Task: estimate the r2SCAN+rVV10 result for a surface Hf atom (bonded to 6 O; 0.8 Å below the adsorbate-free surface's top heavy atom) beside intact adsorbed B2H6 on clean m-HfO<sub>2</sub>(001) (surface coverage 0.95 nm⁻²) (remark: the surface is metastable, as it has a lower form; at best metastable, as a reacted form is lower; a bond of the surface opens).
Answer: shortest Hf–O bond length 2.04 angstrom and length of the longest hafnium–oxygen bond 2.25 angstrom